DFT results

| crystal | symmetry | method | net magnetic moment [μB per atom] |
|---|---|---|---|
| SrFeH8 | I4mm, no. 107 | r2SCAN meta-GGA | 0.00 |